formula, symmetry, case, functional, calculated bandgap energy [eV]
TaMoS2Se2, "Pmc21, orthorhombic", "freestanding sheet, 4-layer-thick film", optB88-vdW, 0.00
YMn2GeSi, -, "slab cut parallel to the (100) plane, roughly 8 Å in thickness, outermost Mn sites occupied by Cr", GGA-PBEsol, 0.00
InSb3Se2Te4, "Pm, monoclinic", -, HSE06+D3, 0.65
Nb2MoTe6, "C2/m, monoclinic", -, HSE06+D3(BJ), 0.00